First-principles data

Formula & Case & Theory & Remark & Result \\
\hline
H interstitial defect near the Al$_2$SiO$_5$–GaN(0001) interface & depth 2.8 Å in a-Al$_2$SiO$_5$ from interface 2 (N-face GaN (000$\bar{1}$) against Al$_2$SiO$_5$), coordinated by 1 O at q = +1, by 1 Al at q = -1, E$_F$ = E$_{VBM}$(GaN), H$_2$-molecule reference & HISS & one site in one model; not checked against measurements & formation energy (charge 0) 2.34 eV \\
single Au adatom on monolayer h-BN under 3% of biaxial tension & - & transition-state theory on r²SCAN+rVV10 & this method missed its lab check on barriers; the prefactor is assumed, and may be tenfold off; only a scale, as the barrier is under 3 kT & rate per path of hopping in the easiest direction (250 °C) 1.3e+12 s⁻¹; rate per path of hopping in the easiest direction (400 °C) 2.6e+12 s⁻¹ \\
(0001) surface of β-Si$_3$N$_4$ covered by 6.0 NH$_2$ and 6.0 NH per nm² & reaction N-H* + MnCp2 → N-Mn(C5H5)* + CpH (first ligand exchange), surface supercell of 1.50 nm² & r²SCAN+rVV10 & - & H-C distance at the transition state (a bond that the reaction forms) 1.27 Å; Mn-N distance at the transition state (a bond that the reaction forms) 2.04 Å; N-H distance at the transition state (a bond that the reaction breaks) 1.56 Å; Mn-C distance at the transition state (a bond that the reaction breaks, shortest of 5) 2.45 Å; Mn-C distance at the transition state (a bond that the reaction breaks, longest of 5) 3.67 Å; lower bound on the transition state's imaginary frequency 684 cm-1 \\
vapor-phase ligand metathesis of ZrCl$_4$ with Ga(CH$_3$)$_3$ giving Zr(CH$_3$)Cl$_3$ and Ga(CH$_3$)$_2$Cl & - & collision-limit rate theory on r²SCAN-D4//ωB97X-D3(BJ) & not checked against measurements; no saddle was found, and the real rate may be far lower & log10 of an upper bound on the rate constant in cm³ molecule⁻¹ s⁻¹ (100 °C, high-pressure limit) -13.5; log10 of an upper bound on the rate constant in cm³ molecule⁻¹ s⁻¹ (200 °C, high-pressure limit) -12.4; log10 of an upper bound on the rate constant in cm³ molecule⁻¹ s⁻¹ (300 °C, high-pressure limit) -11.6; log10 of an upper bound on the rate constant in cm³ molecule⁻¹ s⁻¹ (400 °C, high-pressure limit) -11.1 \\